Simulation summary

Crystal, Space group, Case, Functional, Remark, Result
Sr₂H₃I, P-3m1, -, r2SCAN+rVV10, -, net magnetization 0.00 μB/atom
Sc₅N₄, R-3m, -, r2SCAN, -, modulus of elasticity in shear 89 GPa; elastic modulus 223 GPa
Ba3ZnB5O10(PO4), Pmn21, -, r2SCAN+rVV10, -, modulus of elasticity in shear 44 GPa; elastic modulus 114 GPa
GaAl₃N₄, Pm, copper substitutional on gallium (CuGa), "the study of a defect (r2SCAN, against HSE06's band edges)", -, defect formation energy at mid-gap under the most favorable growth conditions 3.62 eV
Sc₃Rh₂Hg₃, P-62m, -, r2SCAN, -, formation enthalpy -0.67 eV per atom
Ga₂SeS, Pnma, -, "the study of doping limits (r2SCAN+rVV10, against HSE06's band edges)", -, p-type pinning energy relative to the VBM -0.40 eV
Nd5Tl2Te2, Cmce, -, "r2SCAN+rVV10, with faces that a learned potential relaxed and DFT didn't", -, E_form of a 5 nm particle from MLFF-relaxed slabs not re-relaxed in DFT -0.806 eV per atom
YSc₂Mg₂ (010) surface, Cmcm, -, r2SCAN, -, surface energy per unit area 0.95 J/m2
ZnGa₂SiSb₄, I-42m, -, r2SCAN+rVV10, -, cell volume per atom 27.8 Å³ per atom
MnW23N48, C222, -, r2SCAN, the magnetic order is undecided, "largest local moment 0.73 μB; saturation magnetization 0.01 T; lowest energy among non-FM spin configurations, referenced to FM 3 meV per magnetic atom"
Ba3FeNb2O9, P-3m1, (3-1-21) surface, r2SCAN, may be polar, surface energy per unit area 1.15 J/m2
Hf₂GaN, P6₃/mmc, single ruthenium impurity atom, r2SCAN, -, dilute heat of solution of Ru 0.16 eV; ΔH_sol(Ru) at saturation 1.26 eV; Ru-induced volume change per dopant atom -0.5 Å³
Mn₃FeGa₄ (103) surface, P4/mmm, -, r2SCAN, -, surface energy per unit area 1.22 J/m2
tricobalt phosphide (Co₃P), I-4, -, r2SCAN, -, "largest local moment 1.81 μB; saturation magnetization 1.03 T; absolute value of the spin polarization at EF 51 %; lowest energy among non-FM spin configurations, referenced to FM 49 meV per magnetic atom"
Zr₂V₂FeCo, C2/m, -, r2SCAN, -, cell volume per atom 15.3 Å³ per atom
Pb3As2, R-3m, -, r2SCAN+rVV10, -, net magnetization 0.00 μB/atom